Computed values

* Cs₂NaP₃O₉ (No. 198): DFT-r2SCAN bulk modulus B 20 GPa